Computed values

r²SCAN run on Sr6S5Se in C2/m, +2.25% biaxial strain in the (001) plane, other dimensions held (remark: without LO-TO splitting) finished: maximum zone-center phonon frequency (no LO-TO splitting) = 227 cm⁻¹